Simulation summary

Within r2SCAN meta-GGA, the (11-20) face of rhombohedral Co3NiAl3 intermetallic (R3m) (6.6 Å thick) (remark: doubtful) is found to have a work function Φ of 4.28 eV. Within DFT (PBEsol), the (001) surface of CoPt2 (Cmcm) (9.5 Å film) is found to have a work function Φ of 5.38 eV.